| formula | space group | system | method | result |
|---|---|---|---|---|
| α-CsPbI3 | Pm-3m | - | DFT-PBEsol | calculated energy gap 1.15 eV |
| HfSnSe4 | - | 2D form, uniaxial Δa/a0 = +2%, with a the shortest lattice vector | optB86b-vdW | near-Fermi-level density of states (DOS, window half-width ≈ 0.2 eV) 0.210 states/eV per atom |
| ordered Ga0.125Al0.875As | P-4m2 | +1% biaxial strain parallel to (001) | PET-OMat-S+D3(BJ) (machine-learned potential) | energy difference ΔE with respect to the unstrained lattice 1.497 meV per atom; average in-plane stress (tensile positive) 1.045 GPa |
| ordered ScIn0.5Ga0.5S3 | P-3m1 | - | AM05 | mean atomic volume 22.3 A^3/atom |